Calculated properties

| Crystal | Symmetry | System | Theory | Average volume per atom [Å3/atom] |
|---|---|---|---|---|
| GaBiO3 | Cm, No. 8 | +1% biaxial strain parallel to (001) | AM05 | 13.2 |
| In2AlGaNAs3 | Pmm2, No. 25 | - | PET-OMAD-S (machine-learned potential) | 21.9 |